Simulation summary

DFT (r2SCAN) gives Ca₂LaSi₆ [P6/mmm] a ρλ along the worst axis of 27.5 ×10⁻¹⁶ Ω m².
DFT (r2SCAN) gives MgAu₂Al₃ [Pmc2₁] an interband ε2 at 0.5 eV of 117, an interband ε2 at 0.75 eV of 68, an interband ε2 at 1 eV of 47, an interband ε2 at 1.25 eV of 30, an interband ε2 at 1.5 eV of 19 and an interband ε2 at 2 eV of 21.